{"formula": "Al₅CuNi₂", "sg": "No. 160", "case": "(11-20) surface, slab thickness = 4.2 Å", "xc": "HSE03", "density of states within about 0.2 eV of the Fermi energy [states/eV per atom]": 0.511}
{"formula": "CdHg₃STe₃", "sg": "No. 25", "case": "Ga_Cd center, substituted fraction x = 1/4", "xc": "DFT-HSE06", "calculated energy gap between occupied and unoccupied states [eV]": 0.000}
{"formula": "Al3PAs2", "sg": "Cmc21", "case": "(010) surface, 10.3 Å film", "xc": "DFT-PBEsol", "surface energy [J/m²]": 0.77}
{"formula": "alpha-O₆SrTa₂", "xc": "HISS", "calculated widest band gap in the vicinity of the Fermi level [eV]": 5.614, "calculated energy gap between occupied and unoccupied states [eV]": 5.614, "observed": "band gap 4.4 eV (orthorhombic)"}
{"formula": "Al₅Mo", "sg": "No. 167", "case": "Li_Mo center, substituted fraction x = 1/8", "xc": "DFT-r2SCAN", "lattice parameter a [Å]": 4.906, "lattice constant c [Å]": 26.34, "average distance from the dopant site to its 12 nearest neighbors [Å]": 2.808, "relative change in mean atomic volume [%]": 0.625}
{"formula": "YTiNbIr2", "sg": "I-4m2", "case": "Au substituting for Ir, 1 in 10", "xc": "BEEF-vdW", "remark": "doubtful: it includes the strain energy of another functional's geometry", "substitution energy E_sub [eV]": 1.54}
{"formula": "Pb₃Se₂Te", "sg": "No. 164", "case": "(10-10) surface, slab thickness = 11.4 Å", "xc": "DFT-HSE06", "electron affinity [eV]": 3.84}
{"formula": "As₃LiSi₂", "sg": "No. 44", "xc": "DFT-r2SCAN", "bulk modulus [GPa]": 57}